Simulation summary

At the PBE+D3(BJ) level, monoclinic Ca<sub>2</sub>PbSnO<sub>6</sub> (C2/m) shows a volume per atom of 13.6 Å3/atom.

At the PBE level, Ba2CuO3 (Immm) shows a volume per atom of 17.6 Å3/atom.